Zr$_2$Pd$_9$Ga (space group P4/mmm), Ti atom occupying a Zr lattice site ($\mathrm{Ti_{Zr}}$), 1 out of 4 by PET-OMAD-S (machine-learned potential) -> substitution energy 0.73 eV
enargite-type Cu$_3$PSe$_4$, Ga atom occupying a Cu lattice site ($\mathrm{Ga_{Cu}}$) (site 1 of 2), 1 out of 12 by DFT-LDA (remark: doubtful: it includes the strain energy of another functional's geometry) -> substitution energy 0.17 eV